{"formula": "gaseous IrH(PF3)4", "xc": "PBE0-D3(BJ)", "shortest Ir-P distance (centre to ligand) [Å]": 2.205, "longest Ir-P distance (centre to ligand) [Å]": 2.228, "Ir-H distance (centre to ligand) [Å]": 1.626, "intrinsic atomic orbital charge on the central Ir [e]": 0.02, "Bader charge on the central Ir [e]": -0.26}